Computed values

Compound	Space group	Case	Functional	Remark	Result
tetragonal K2AgOI	P4/mmm, tetragonal	-	DFT (PBEsol)	without LO-TO splitting	highest optical phonon frequency at Γ 576 cm^-1
rhombohedral LiSiNO	R3m, rhombohedral	-	DFT (LDA)	-	CBM effective mass 0.46 m_0
monoclinic TaMoGe2Si2	C2/m, monoclinic	-	DFT (PBEsol)	-	calculated bandgap 0.0 eV
rhombohedral ScInAl2N4	R-3m, rhombohedral	-3.6% biaxial strain in the (0001) plane	DFT (r2SCAN)	-	cell volume per atom 10 A^3/atom
monoclinic La4TeSe3At4	Cm, monoclinic	-	SCAN+rVV10	-	CBM effective mass 1.60 m_0
W2TaAl3	Cmmm	-	HISS	-	lowest optical phonon frequency at Γ (imaginary shown as negative) 91.79 cm^-1
hexagonal ScAuSn	P63mc, hexagonal	-	optPBE-vdW	-	formation energy from the elements -0.7 eV/atom
cubic ordered VW0.5Mo0.5	Fm-3m, cubic	at 1.5 GPa	HSEsol	-	cell volume per atom 14 A^3/atom